Computed values

monoclinic zirconia (P21/c), nitrogen replacing oxygen next to chlorine replacing oxygen (NO–ClO), charge -1, spin 1/2, on the O site with 4 Zr at a mean 2.21 Å and the O site with 3 Zr at a mean 2.09 Å, about C1 symmetry, nucleus: Zr with 7 O at 2.06 to 2.30 Å, 5.56 Å from the atom with the most spin by DD-PBE0 on HSE06 geometries (remark: hardly checked against measurements for such a metal; the orbital term is left out, and may be large; the isotropic part lacks core polarization) => axial hyperfine parameter b of ⁹¹Zr (defined by A∥ = a + 2b) 0.33 MHz